{"formula": "GaN", "sg": "P6_3mc, No. 186", "case": "Na on Ga's site at the threading screw (c-type) dislocation, Burgers vector [0001], line along [0001], lowest core structure found, one defect per 10.4 Å of line", "xc": "dielectric-dependent r2SCAN hybrid on r2SCAN geometries", "remark": "the same calculation in r2SCAN missed its lab check in Si", "binding energy to the dislocation (positive = attractive) for a mid-gap Fermi level, charge state +1 at the core and -2 in the bulk [eV]": 3.36}